crystal; space group; case; functional; remark; theoretical band gap E_g [eV]; experiment
CsHg2TlTeSe3; P1; -; CAM-B3LYP; -; 4.49; -
La8As3PSe4; C2; -; HSE06; -; 0.00; -
GaPd2MgSr; I-4m2; (100) face, 4.2 Å thick layer; r²SCAN+SOC; -; 0.00; -
SnGe2Se2Te; Cmc21; (100) surface, 8.7 Å film; N12-SX; -; 1.20; -
InRu4Sc3; C2/m; -; r²SCAN+SOC; -; 0.00; -
ordered ZrSe1.75S0.25; R3m; -; HSE06; -; 0.68; -
Co2BaSi2; -; thin film exposing the (101) face, thickness t ≈ 11 Å (ordered-cell indices), Ge substitution at the outermost Si sites; PBEsol+DMFT; -; 0.00; -
Cs2TeCl4Br2; I4/mmm; (100) face, 11.3 Å thick layer; LDA; -; 2.43; -
W3Ta3SiGe2; P-6; -; r²SCAN-L; -; 0.00; -
RuCo2NiRh2Al6; Pmm2; -; HISS; -; 0.00; -
OsRb2F6; Fm-3m; (110) face, 12.2 Å thick layer; HSE06; -; 1.88; -
NiCu3; P4/mmm; (110) surface, 7.1 Å film; HSE06; -; 0.00; bulk Cu0.75Ni0.25 (alloy, Fm-3m): band gap 0 eV (metallic, no gap)
AgPdSrAs2; P4/nmm; -; PBEsol; -; 0.00; -
InCuAgSc; F-43m; (110) face, 9.2 Å thick layer; HSE12; -; 0.00; -
Zr2MnIn2S6; C2/m; (010) face, 16.3 Å thick layer; HISS; not the ground state; 1.46; -
Pb3InRu2; Fmmm; -; PBEsol+DMFT; -; 0.00; -
RhRuTaGe; -; thin film exposing the (100) face, roughly 8 Å in thickness, outermost Rh sites occupied by Ir; HSE06; -; 0.00; -
HfTaTi2Se8; Cm; -; r²SCAN+SOC; -; 0.00; -
Sn2NiLa6; Fm-3m; (111) face, 11.7 Å thick layer; r2SCAN; -; 0.00; -
ordered Hg0.75Zn0.25Te; R3m; (11-20) face, 11.3 Å thick layer; PBEsol; -; 0.62; -
In3N2P; Imm2; -; BEEF-vdW; -; 0.00; -
AgCl; R3m; (11-20) surface, 6.3 Å film; HSE06; -; 3.28; bulk AgCl (Fm-3m): band gap 3.25 eV (0 K, indirect)
SrHfPt; P4/nmm; -; r²SCAN+SOC; -; 0.00; -
Zn3NiZr4; P4/mmm; (110) face, 11.5 Å thick layer; HSE06; -; 0.00; -
Ta4PtSnS12; P-1; -; HSE06+D3(BJ); -; 0.00; -
VGe2; I4/mmm; (100) face, 6.5 Å thick layer; WC; -; 0.00; -
MgHgS2; Pmc21; (010) surface, 14.0 Å film; r2SCAN; -; 1.83; -
ZrTi2Se6; C2/m; sheet, 1 layer; HSE06+D3(BJ); -; 0.46; -
SiGe2N4; P21/m; -; HSE06@PBE; -; 4.44; -
Zn4SSe3; Cm; (010) surface, 5.9 Å film; HSE06; -; 3.06; -
TiAgCuMgS4; I-4; -; HLE17; -; 1.28; -
MoGeSi; Fmm2; -; N12; -; 0.00; -